r2SCAN+U gives MnRhZrO5 (P-1) a formation energy from the elements of -2.3 eV atom⁻¹.

DFT-LDA predicts that hexagonal MoGa$_2$As$_4$ (P$\bar{6}$m2, No. 187) has a modulus of elasticity in shear of 45 GPa and a modulus of elasticity in tension of 116 GPa.

r²SCAN gives LiMnMoO4F (C2/c) an E(lowest non-altermagnetic order) − E(lowest altermagnetic order) of -3.8 meV per magnetic atom.

r²SCAN predicts that rhombohedral Zr$_7$C$_2$ (R3m, No. 160) has an energy above the lowest-energy combination of other phases of 23 meV atom⁻¹ and an electronic DOS g(E$_F$) of 0.46 per eV per atom.